Calculated properties

Within PBE+D3(BJ), trigonal HfSSe [P-3m1] (at a pressure of 4 GPa) is found to have a lattice constant a of 3.585 Å, a lattice constant c of 11.31 Å, a density of 7.635 g/cm³, a mean distance to the nearest neighbour of 2.581 Å, a shortest distance from S to its first shell of neighbours of 2.529 Å and a longest distance from S to its first shell of neighbours of 2.529 Å. In experiments on HfSSe (CdI2 type, P-3m1) at ambient pressure, a = 3.682 Å.
trigonal ordered MoS<sub>0.25</sub>Se<sub>1.75</sub> [P3m1] ((0001) biaxial strain, ε = -3.6%) was studied in PBE+D3(BJ), where its lattice constant a equals 3.144 Å, its lattice constant c equals 25.67 Å, its density equals 7.320 g/cm³, its mean distance to the nearest neighbour equals 2.486 Å, its shortest distance from Se to its first shell of neighbours equals 2.505 Å and its longest distance from Se to its first shell of neighbours equals 2.513 Å.